Calculated properties

tungsten hemicarbide [P-31m], Mg diffusing interstitially by RPBE on r²SCAN geometries (remark: not checked against measurements) => barrier to migration parallel to the (001) plane 1.10 eV, activation energy for migration in three dimensions 1.99 eV, transition-state solution energy of Mg, highest saddle, vs. elemental bulk Mg 6.83 eV
F-precovered Ir(211) (12.8 F per nm²) with adsorbed BH3, A = 1.09 nm² by r²SCAN+rVV10//rev-vdW-DF2 (remark: the same calculation in rev-vdW-DF2 missed its lab check on clean surfaces; the layer rearranges into a higher form than its reference, and a lower one may exist) => E_ads (negative if bound) -2.22 eV
NH3-promoted aqueous-phase hydrolysis of the Si-N linkage in the Si(CH3)3-NHSiH3 cluster representing SiCN, with 3 extra explicit water molecules and 1 M etchant, via an associative route by ωB97M-V/SMD//B3LYP-D4 (remark: this method missed its lab check; ωB97M-V's Si-N barriers are far below those from measured etch rates) => Gibbs free energy barrier at 25 °C (largest rise from the reactants or any preceding minimum) 116.9 kJ/mol, log10 of the Eyring rate constant per bond (s⁻¹) at 25 °C and 1 M etchant -7.7, log_10 of the second-order transition-state theory rate constant per bond in M⁻¹ s⁻¹ (25 °C, dilute limit) -7.7
wurtzite cadmium monosulfide, point defect Pb_{Cd} by HSE06 hybrid DFT (remark: spin-orbit coupling matters here, and is left out) => (2+/+) defect level above the top of the valence band 0.49 eV, (2+/+) defect level below the bottom of the conduction band 1.74 eV, (+/0) defect level above the top of the valence band 0.85 eV, (+/0) defect level below the bottom of the conduction band 1.38 eV